rutile titanium dioxide (P4₂/mnm), silver-for-titanium substitution, charge 0, spin 1/2, about D2h symmetry, nucleus: Ti with 6 O at 1.92 to 2.02 Å, 2.97 Å from the atom with the most spin, mean of 2 alike; r2SCAN on HSE06 geometries (remark: hardly checked against measurements for such a metal; this charge is never the stable one; in a test radical the isotropic part was over 25% off the all-electron value); ⁴⁷Ti isotropic hyperfine coupling constant: 0.56 MHz; dipolar hyperfine constant T for ⁴⁷Ti (A∥ = a_iso + 2T): 0.23 MHz
antiferrodistortive STO, manganese-for-titanium substitution, charge -1, spin 2, about C1 symmetry, nucleus: Ti with 6 O at 1.80 to 2.05 Å, 3.89 Å from the atom with the most spin; DD-PBE0 on HSE06 geometries (remark: hardly checked against measurements for such a metal; some of the distortion may be the host's own); ⁴⁷Ti isotropic hyperfine coupling constant: -0.86 MHz; dipolar hyperfine constant T for ⁴⁷Ti (A∥ = a_iso + 2T): -0.22 MHz